* CoAs2O6 (P-31m): r²SCAN+U mass per unit volume 5.66 g/cm3, formation energy ΔE_cp relative to the most competing phases -62 meV atom⁻¹
* NiSeO4 (Cmcm): PBE mass per unit volume 4.61 g/cm3, formation energy ΔE_cp relative to the most competing phases 87 meV atom⁻¹, cohesive energy 3.93 eV/atom; vs observed: density = 4.808 g/cm³ (NiSO4 type, 298 K, X-ray density, X-ray powder diffraction)
* CuK3O2 (P4_2/mnm): PBE mass per unit volume 2.67 g/cm3, formation energy ΔE_cp relative to the most competing phases 7 meV atom⁻¹, cohesive energy 3.12 eV/atom
* K3SbO4 (P2/c): r2SCAN mass per unit volume 3.88 g/cm3, formation energy ΔE_cp relative to the most competing phases 37 meV atom⁻¹, cohesive energy 3.76 eV/atom
* Cs3NiO4 (P21/m): r²SCAN+rVV10 mass per unit volume 4.86 g/cm3, cohesive energy 3.57 eV/atom
* CuFeCrO4 (Imma): r²SCAN+U mass per unit volume 5.39 g/cm3, formation energy ΔE_cp relative to the most competing phases 60 meV atom⁻¹, electronic density of states at the Fermi level N(E_F) 0.19 per eV per atom
* Cs3SbTe4 (I-43m): r2SCAN mass per unit volume 4.34 g/cm3, formation energy ΔE_cp relative to the most competing phases 34 meV atom⁻¹
* NdCsTe2 (R-3m): PBE mass per unit volume 5.21 g/cm3, formation energy ΔE_cp relative to the most competing phases -76 meV atom⁻¹
* BeSb2 (I4_1/amd): r2SCAN mass per unit volume 5.35 g/cm3, formation energy ΔE_cp relative to the most competing phases -6 meV atom⁻¹, electronic density of states at the Fermi level N(E_F) 0.02 per eV per atom
* Rb2S (Pnma): r²SCAN+rVV10 mass per unit volume 3.30 g/cm3, formation energy ΔE_cp relative to the most competing phases -424 meV atom⁻¹, cohesive energy 2.81 eV/atom; vs observed: Rb2S (Fm-3m): density = 2.91 g/cm³ (293 K), cohesive energy = 192 kcal/mol (298 K)
* Ag3AuO2 (R-3m): r²SCAN+rVV10 mass per unit volume 8.81 g/cm3, formation energy ΔE_cp relative to the most competing phases 55 meV atom⁻¹, cohesive energy 3.30 eV/atom
* Tm3O6B (P2_1/m): PBE mass per unit volume 8.26 g/cm3